Relaxed structures from a DFT study of atomic H adsorbed on Si-terminated Mo3Si(110) precovered with 5.9 O per nm²

They can include metastable forms and reference structures, such as a clean host or a free molecule. Learned potentials proposed many of the starting structures, and made any amorphous part.

A slab (HMo48O8Si24), relaxed in rev-vdW-DF2 with the first 32 atoms held:
81
Lattice="11.9807 0 0 -3.9936 11.2955 0 0 0 22.5" pbc="T T F"
Si 5.99 0 6
Si 9.984 1.412 6
Si 1.997 2.824 6
Si 5.99 4.236 6
Si -1.997 5.648 6
Si 1.997 7.06 6
Si 5.99 8.472 6
Si -1.997 9.884 6
Mo 0.499 0.706 6.865
Mo 3.494 0.706 6.865
Mo -0.499 3.53 6.865
Mo 8.486 3.53 6.865
Mo 4.493 6.354 6.865
Mo 7.488 6.354 6.865
Mo 0.499 9.178 6.865
Mo 3.494 9.178 6.865
Mo 7.987 0.706 7.729
Mo 5.99 2.118 7.729
Mo 3.994 3.53 7.729
Mo 1.997 4.942 7.729
Mo 0 6.354 7.729
Mo -1.997 7.766 7.729
Mo 7.987 9.178 7.729
Mo 5.99 10.589 7.729
Mo 1.498 2.118 8.594
Mo 10.483 2.118 8.594
Mo 6.489 4.942 8.594
Mo 9.485 4.942 8.594
Mo 2.496 7.766 8.594
Mo 5.491 7.766 8.594
Mo -1.498 10.589 8.594
Mo 1.498 10.589 8.594
Si 3.979 1.407 9.433
Si 0.017 4.241 9.426
Si 4.012 5.633 9.433
Si 3.971 9.896 9.445
Si 8.006 2.859 9.47
Si 7.987 7.06 9.491
Si 0.012 8.458 9.467
Si 7.971 11.293 9.472
Mo 9.433 0.634 10.345
Mo 6.533 0.792 10.304
Mo 5.453 3.463 10.309
Mo 2.573 3.579 10.299
Mo -1.434 6.381 10.335
Mo 1.473 6.27 10.367
Mo -2.508 9.118 10.351
Mo 6.503 9.22 10.375
Mo 0.014 2.23 11.121
Mo 3.922 7.741 11.063
Mo -0.018 10.641 11.12
Mo 1.945 0.748 11.152
Mo 9.989 3.583 11.168
Mo 7.942 5 11.226
Mo 5.928 6.381 11.209
Mo 1.953 9.212 11.18
Mo 4.43 2.084 12.092
Mo 7.504 2.165 12.114
Mo 3.548 4.962 12.105
Mo 4.311 10.48 12.136
Mo 0.604 4.906 12.224
Mo -0.484 7.771 12.158
Mo 8.479 7.813 12.193
Mo 7.526 10.698 12.152
Si 5.975 0.115 12.705
Si 9.906 1.457 12.661
Si 2.046 2.818 12.694
Si 5.915 4.161 12.717
Si -1.929 5.481 12.772
Si 2.218 7.115 12.786
Si -1.74 9.969 12.787
Si 5.884 8.444 12.858
O 8.566 5.984 13.272
O 1.249 8.353 13.255
O -2.731 11.193 13.257
O 7.337 8.969 13.533
H 10.715 0.454 13.614
O 2.164 5.69 13.629
O -0.598 6.061 13.58
O -1.923 8.529 13.587
O 4.72 9.309 13.678

A slab (HMo48O8Si24), relaxed in rev-vdW-DF2 with the first 32 atoms held:
81
Lattice="11.9807 0 0 -3.9936 11.2955 0 0 0 22.5" pbc="T T F"
Si 5.99 0 6
Si 9.984 1.412 6
Si 1.997 2.824 6
Si 5.99 4.236 6
Si -1.997 5.648 6
Si 1.997 7.06 6
Si 5.99 8.472 6
Si -1.997 9.884 6
Mo 0.499 0.706 6.865
Mo 3.494 0.706 6.865
Mo -0.499 3.53 6.865
Mo 8.486 3.53 6.865
Mo 4.493 6.354 6.865
Mo 7.488 6.354 6.865
Mo 0.499 9.178 6.865
Mo 3.494 9.178 6.865
Mo 7.987 0.706 7.729
Mo 5.99 2.118 7.729
Mo 3.994 3.53 7.729
Mo 1.997 4.942 7.729
Mo 0 6.354 7.729
Mo -1.997 7.766 7.729
Mo 7.987 9.178 7.729
Mo 5.99 10.589 7.729
Mo 1.498 2.118 8.594
Mo 10.483 2.118 8.594
Mo 6.489 4.942 8.594
Mo 9.485 4.942 8.594
Mo 2.496 7.766 8.594
Mo 5.491 7.766 8.594
Mo -1.498 10.589 8.594
Mo 1.498 10.589 8.594
Si 4.008 1.425 9.435
Si 7.994 7.069 9.431
Si 7.975 11.29 9.448
Si 8.009 2.829 9.481
Si -0.016 4.22 9.467
Si 3.99 5.64 9.456
Si 0.008 8.488 9.458
Si 3.992 9.874 9.479
Mo 6.559 0.756 10.306
Mo 5.472 3.453 10.319
Mo 2.558 3.588 10.315
Mo -1.443 6.408 10.296
Mo -2.538 9.115 10.339
Mo 6.543 9.232 10.317
Mo 9.461 0.631 10.383
Mo 1.453 6.29 10.356
Mo 1.947 0.735 11.082
Mo 7.965 5.033 11.142
Mo 5.917 6.373 11.145
Mo -0.019 10.698 11.134
Mo -0.062 2.113 11.178
Mo 9.923 3.607 11.218
Mo 3.911 7.77 11.187
Mo 1.95 9.273 11.191
Mo 0.45 4.899 12.124
Mo 8.366 7.72 12.095
Mo -0.545 7.903 12.119
Mo 4.48 2.127 12.198
Mo 7.44 2.232 12.163
Mo 3.486 4.903 12.195
Mo 7.515 10.549 12.216
Mo 4.493 10.593 12.23
Si 5.899 0.062 12.711
Si 1.863 2.771 12.668
Si 5.97 4.387 12.704
Si -1.975 5.822 12.719
Si 5.813 8.444 12.697
Si -1.943 9.913 12.686
Si 10.135 1.451 12.786
Si 2.042 7.075 12.756
O 9.186 2.711 13.265
O 1.101 8.313 13.309
O 10.04 0.019 13.632
O 7.307 0.444 13.552
O 6.017 2.951 13.589
O 3.232 3.167 13.568
O 1.963 5.637 13.588
O 7.233 8.74 13.562
H -3.038 10.533 13.655

A slab (HMo48O8Si24), relaxed in rev-vdW-DF2 with the first 32 atoms held:
81
Lattice="11.9807 0 0 -3.9936 11.2955 0 0 0 22.5" pbc="T T F"
Si 5.99 0 6
Si 9.984 1.412 6
Si 1.997 2.824 6
Si 5.99 4.236 6
Si -1.997 5.648 6
Si 1.997 7.06 6
Si 5.99 8.472 6
Si -1.997 9.884 6
Mo 0.499 0.706 6.865
Mo 3.494 0.706 6.865
Mo -0.499 3.53 6.865
Mo 8.486 3.53 6.865
Mo 4.493 6.354 6.865
Mo 7.488 6.354 6.865
Mo 0.499 9.178 6.865
Mo 3.494 9.178 6.865
Mo 7.987 0.706 7.729
Mo 5.99 2.118 7.729
Mo 3.994 3.53 7.729
Mo 1.997 4.942 7.729
Mo 0 6.354 7.729
Mo -1.997 7.766 7.729
Mo 7.987 9.178 7.729
Mo 5.99 10.589 7.729
Mo 1.498 2.118 8.594
Mo 10.483 2.118 8.594
Mo 6.489 4.942 8.594
Mo 9.485 4.942 8.594
Mo 2.496 7.766 8.594
Mo 5.491 7.766 8.594
Mo -1.498 10.589 8.594
Mo 1.498 10.589 8.594
Si 4.006 1.434 9.437
Si -0.004 4.229 9.444
Si 0.004 8.466 9.434
Si -3.987 11.284 9.428
Si 7.999 2.826 9.466
Si 4.003 5.654 9.487
Si 7.965 7.049 9.476
Si 3.983 9.879 9.467
Mo 9.48 0.635 10.333
Mo 6.55 0.765 10.317
Mo 2.557 3.581 10.308
Mo -1.442 6.397 10.3
Mo -2.531 9.084 10.315
Mo 5.474 3.471 10.355
Mo 1.464 6.279 10.358
Mo 6.524 9.23 10.352
Mo 1.945 0.728 11.123
Mo -0.038 2.132 11.15
Mo -0.054 10.672 11.096
Mo 9.961 3.528 11.173
Mo 7.993 4.965 11.178
Mo 5.92 6.388 11.217
Mo 3.89 7.81 11.192
Mo 1.885 9.245 11.155
Mo 0.473 4.868 12.135
Mo 8.497 7.753 12.149
Mo -0.551 7.892 12.1
Mo 4.331 10.581 12.066
Mo 7.554 10.619 12.104
Mo 7.543 2.039 12.173
Mo 4.463 2.111 12.176
Mo 3.464 4.94 12.205
Si 5.826 0.005 12.738
Si 1.905 2.775 12.674
Si -1.964 5.732 12.712
Si 1.996 7.039 12.742
Si 5.997 8.463 12.733
Si -1.982 9.926 12.678
Si 10.055 1.417 12.806
Si 6.216 4.277 12.781
O 4.458 8.778 13.235
O 5.218 5.494 13.278
O 1.127 8.334 13.274
O 7.257 0.356 13.574
O 6.076 2.825 13.573
O 3.281 3.194 13.564
O 1.926 5.644 13.633
O 7.308 8.942 13.618
H 10.08 1.526 14.309

A slab (HMo48O8Si24), relaxed in rev-vdW-DF2 with the first 32 atoms held:
81
Lattice="11.9807 0 0 -3.9936 11.2955 0 0 0 22.5" pbc="T T F"
Si 5.99 0 6
Si 9.984 1.412 6
Si 1.997 2.824 6
Si 5.99 4.236 6
Si -1.997 5.648 6
Si 1.997 7.06 6
Si 5.99 8.472 6
Si -1.997 9.884 6
Mo 0.499 0.706 6.865
Mo 3.494 0.706 6.865
Mo -0.499 3.53 6.865
Mo 8.486 3.53 6.865
Mo 4.493 6.354 6.865
Mo 7.488 6.354 6.865
Mo 0.499 9.178 6.865
Mo 3.494 9.178 6.865
Mo 7.987 0.706 7.729
Mo 5.99 2.118 7.729
Mo 3.994 3.53 7.729
Mo 1.997 4.942 7.729
Mo 0 6.354 7.729
Mo -1.997 7.766 7.729
Mo 7.987 9.178 7.729
Mo 5.99 10.589 7.729
Mo 1.498 2.118 8.594
Mo 10.483 2.118 8.594
Mo 6.489 4.942 8.594
Mo 9.485 4.942 8.594
Mo 2.496 7.766 8.594
Mo 5.491 7.766 8.594
Mo -1.498 10.589 8.594
Mo 1.498 10.589 8.594
Si 0.016 0.008 9.447
Si 7.978 2.819 9.445
Si 0.007 4.249 9.442
Si 4.004 9.903 9.447
Si 3.985 1.403 9.479
Si 4.014 5.653 9.481
Si 7.975 7.038 9.463
Si -0.002 8.46 9.463
Mo 9.469 0.645 10.345
Mo 6.53 0.765 10.31
Mo 2.557 3.585 10.302
Mo 1.479 6.276 10.32
Mo -1.435 6.397 10.322
Mo 6.55 9.213 10.287
Mo 5.455 3.457 10.369
Mo -2.533 9.1 10.354
Mo -0.033 2.215 11.126
Mo 9.921 3.533 11.128
Mo 3.975 7.858 11.145
Mo 1.939 0.793 11.183
Mo 7.922 4.938 11.164
Mo 5.93 6.427 11.218
Mo 1.928 9.205 11.154
Mo -0.084 10.596 11.185
Mo 7.53 2.065 12.148
Mo 8.437 7.711 12.124
Mo 4.418 10.576 12.087
Mo 7.438 10.728 12.06
Mo 4.447 2.107 12.206
Mo 0.483 4.957 12.203
Mo 3.442 5.048 12.167
Mo -0.511 7.729 12.201
Si 1.893 2.882 12.703
Si 9.848 5.584 12.681
Si 1.977 7.214 12.707
Si 6.023 8.646 12.72
Si -1.962 9.898 12.748
Si 1.843 11.285 12.696
Si 10.05 1.53 12.811
Si 6.138 4.265 12.766
O 5.192 5.517 13.266
O -2.909 11.142 13.279
O 7.268 0.32 13.543
O 6.077 2.821 13.582
O 3.303 3.259 13.551
O 2.023 5.78 13.592
O -0.761 5.997 13.574
O -2.04 8.463 13.588
H 10.079 1.677 14.311

A slab (HMo48O8Si24), relaxed in rev-vdW-DF2 with the first 32 atoms held:
81
Lattice="11.9807 0 0 -3.9936 11.2955 0 0 0 22.5" pbc="T T F"
Si 5.99 0 6
Si 9.984 1.412 6
Si 1.997 2.824 6
Si 5.99 4.236 6
Si -1.997 5.648 6
Si 1.997 7.06 6
Si 5.99 8.472 6
Si -1.997 9.884 6
Mo 0.499 0.706 6.865
Mo 3.494 0.706 6.865
Mo -0.499 3.53 6.865
Mo 8.486 3.53 6.865
Mo 4.493 6.354 6.865
Mo 7.488 6.354 6.865
Mo 0.499 9.178 6.865
Mo 3.494 9.178 6.865
Mo 7.987 0.706 7.729
Mo 5.99 2.118 7.729
Mo 3.994 3.53 7.729
Mo 1.997 4.942 7.729
Mo 0 6.354 7.729
Mo -1.997 7.766 7.729
Mo 7.987 9.178 7.729
Mo 5.99 10.589 7.729
Mo 1.498 2.118 8.594
Mo 10.483 2.118 8.594
Mo 6.489 4.942 8.594
Mo 9.485 4.942 8.594
Mo 2.496 7.766 8.594
Mo 5.491 7.766 8.594
Mo -1.498 10.589 8.594
Mo 1.498 10.589 8.594
Si 3.997 1.422 9.439
Si 7.981 7.056 9.436
Si 0.01 8.476 9.444
Si 7.976 11.286 9.439
Si 8.011 2.828 9.477
Si -0.019 4.22 9.467
Si 3.993 5.643 9.472
Si 3.993 9.878 9.477
Mo 6.552 0.764 10.301
Mo 5.467 3.449 10.311
Mo 2.554 3.576 10.317
Mo -1.451 6.412 10.302
Mo -2.519 9.106 10.296
Mo 6.551 9.226 10.332
Mo 9.457 0.633 10.374
Mo 1.451 6.288 10.356
Mo 1.921 0.696 11.137
Mo -0.031 10.674 11.112
Mo -0.066 2.107 11.172
Mo 9.929 3.593 11.221
Mo 7.969 5.013 11.161
Mo 5.909 6.403 11.178
Mo 3.893 7.78 11.182
Mo 1.939 9.277 11.171
Mo 0.46 4.888 12.123
Mo 8.45 7.792 12.138
Mo -0.542 7.921 12.108
Mo 4.455 2.107 12.191
Mo 7.437 2.22 12.166
Mo 3.475 4.899 12.203
Mo 7.527 10.516 12.209
Mo 4.442 10.591 12.21
H 7.379 6.243 12.481
Si 5.875 0.053 12.704
Si 1.849 2.761 12.677
Si 5.898 4.336 12.686
Si -1.916 5.809 12.725
Si 5.787 8.485 12.714
Si -1.988 9.928 12.687
Si 10.134 1.439 12.777
Si 2.032 7.086 12.761
O 9.185 2.693 13.267
O 1.07 8.292 13.343
O 7.286 0.446 13.546
O 10.054 0.005 13.607
O 6.008 2.921 13.591
O 3.219 3.149 13.575
O 1.964 5.638 13.583
O 7.208 8.781 13.579

A slab (Mo48O8Si24), relaxed in rev-vdW-DF2 with the first 32 atoms held:
80
Lattice="11.9807 0 0 -3.9936 11.2955 0 0 0 22.5" pbc="T T F"
Si 5.99 0 6
Si 9.984 1.412 6
Si 1.997 2.824 6
Si 5.99 4.236 6
Si -1.997 5.648 6
Si 1.997 7.06 6
Si 5.99 8.472 6
Si -1.997 9.884 6
Mo 0.499 0.706 6.865
Mo 3.494 0.706 6.865
Mo -0.499 3.53 6.865
Mo 8.486 3.53 6.865
Mo 4.493 6.354 6.865
Mo 7.488 6.354 6.865
Mo 0.499 9.178 6.865
Mo 3.494 9.178 6.865
Mo 7.987 0.706 7.729
Mo 5.99 2.118 7.729
Mo 3.994 3.53 7.729
Mo 1.997 4.942 7.729
Mo 0 6.354 7.729
Mo -1.997 7.766 7.729
Mo 7.987 9.178 7.729
Mo 5.99 10.589 7.729
Mo 1.498 2.118 8.594
Mo 10.483 2.118 8.594
Mo 6.489 4.942 8.594
Mo 9.485 4.942 8.594
Mo 2.496 7.766 8.594
Mo 5.491 7.766 8.594
Mo -1.498 10.589 8.594
Mo 1.498 10.589 8.594
Si 0.01 0.006 9.45
Si 7.978 2.814 9.445
Si 0.004 4.246 9.441
Si 3.994 9.887 9.431
Si 3.991 1.401 9.478
Si 4.016 5.653 9.48
Si 7.969 7.044 9.467
Si -0.003 8.462 9.465
Mo 9.456 0.627 10.306
Mo 6.548 0.756 10.328
Mo 2.56 3.583 10.301
Mo 1.477 6.274 10.317
Mo -1.437 6.401 10.319
Mo 6.54 9.233 10.301
Mo 5.463 3.451 10.375
Mo -2.541 9.109 10.357
Mo -0.03 2.204 11.116
Mo 9.913 3.523 11.137
Mo 3.973 7.859 11.148
Mo 1.941 0.797 11.178
Mo 7.921 4.937 11.171
Mo 5.929 6.424 11.218
Mo 1.933 9.209 11.152
Mo -0.085 10.596 11.187
Mo 8.434 7.716 12.125
Mo 4.41 10.584 12.115
Mo 7.438 10.737 12.113
Mo 7.528 2.047 12.208
Mo 4.447 2.111 12.21
Mo 0.478 4.952 12.197
Mo 3.441 5.048 12.163
Mo -0.51 7.729 12.196
Si 9.988 1.45 12.688
Si 1.886 2.88 12.704
Si 9.845 5.59 12.676
Si 1.973 7.212 12.702
Si 6.017 8.637 12.721
Si 1.814 11.278 12.706
Si 6.135 4.262 12.772
Si -1.956 9.901 12.756
O 5.19 5.52 13.261
O -2.907 11.124 13.322
O 3.297 3.263 13.547
O 7.223 0.293 13.575
O 6.061 2.827 13.605
O 2.02 5.776 13.585
O -0.763 5.995 13.57
O -2.033 8.459 13.584
